- orthorhombic Ra2B5O9I (Pnn2), B vacancy, site 4c at 0.26 0.99 0.13: r2SCAN with HSE06 band edges (remark: further charges may be stable) zero-phonon line for hole capture in charge state -3 2.96 eV, Franck–Condon relaxation energy on hole trapping by the -3 charge state 1.22 eV, ⟨ħω⟩ (h⁺ capture, initial q = -3) 52 meV, classical barrier for nonradiative hole capture in charge state -3 0.62 eV, free-to-bound emission peak (radiative hole capture, initial q = -3) 1.74 eV, spectral width of the emission at room temperature (h⁺ capture, initial q = -3) 0.68 eV
- Y0.125Al1.875O3 (R-3c), statistically disordered mixed crystal: HSE06 theoretical energy gap including spin-orbit interaction 7.48 eV
- zinc-blende ZnS (F-43m), As incorporated on the S sublattice: DD-RSH-CAM ε(3+/2+) − E_v 0.03 eV, E_c − ε(3+/2+) 4.06 eV, ε(2+/+) − E_v 0.51 eV, E_c − ε(2+/+) 3.58 eV, ε(+/0) − E_v 0.92 eV, E_c − ε(+/0) 3.16 eV
- Ni5GeTe2 (I4/mmm): r2SCAN+rVV10 exfoliation energy (E_exf) 29.6 meV/Å^2, energy of exfoliation 49 meV per atom, single-layer electronic density of states at the Fermi energy 0.52 per eV per atom, work function W of the 2D sheet 4.22 eV, monolayer thickness excluding van der Waals radii 6.74 angstrom
- tetragonal Ca2Sb (I4/mmm), (101) surface, terminated by a half-occupied layer of Ca, with Ca and Sb beneath: r2SCAN+rVV10 out-of-plane displacement of outer calcium atoms (positive away from the slab centre) 0.25 angstrom
- stannite CdCu2SiTe4, Si antisite on the Cu site: r2SCAN+rVV10 with HSE06 band edges unpaired-spin count for q = +3 0.00, unpaired-spin count for q = +1 0.00, unpaired-spin count for q = 0 1, unpaired-spin count for q = -1 0.00
- Sr1.5Ba1.5GeO (Pnma), statistically disordered mixed crystal: r2SCAN+rVV10 V/N 28.0 Å³/atom
- TiSi2O6 (C2/c), O vacancy, site 8f at 0.14 0.49 0.96: r2SCAN with HSE06 band edges zero-phonon line for hole capture in charge state +1 3.12 eV, Franck–Condon relaxation energy on hole trapping by the +1 charge state 0.99 eV, ⟨ħω⟩ (h⁺ capture, initial q = +1) 91 meV, lower-bound Huang-Rhys factor for capture of a hole by the defect with charge +1 10.9, classical barrier for nonradiative hole capture in charge state +1 1.14 eV, free-to-bound emission peak (radiative hole capture, initial q = +1) 2.13 eV
- orthoenstatite-type magnesium metagermanate, O vacancy, site 8c at 0.03 0.69 0.49, in the growth that favours it most: r2SCAN with HSE06 band edges (remark: further charges may be stable) formation energy with the Fermi level at midgap 0.91 eV
- orthorhombic Bi3GeS6 (Cmc2_1): r2SCAN+rVV10 N(E_F) with SOC 0.27 per eV per atom
- B-niobia (C2/c), (001) surface, O-terminated, with O beneath, from the bulk band edges: HSE06 valence band maximum below the vacuum level 8.92 eV; vs observed: Nb2O5 (phase not stated): ionisation energy = 7.79 eV
- Cu2CdSnTe3S (Cm), (010) surface, ending in Cu over 2 Te: r2SCAN+rVV10 electron work function 5.36 eV